Simulation summary

compound, symmetry, method, N(E) within ~0.4 eV of EF [states/eV per atom]
Ge2Ni3Zr, P6_3/mmc, BLYP, 0.641
LaPdGaAl, R3m, hybrid DFT (HSE06), 0.516